DFT results

crystal, symmetry, case, functional, density of states within about 0.2 eV of the Fermi level [states/eV per atom]
TiMoGe₄, "C2/m, #12", in the VMoGe₄ lattice, DFT-HSE06, 0.270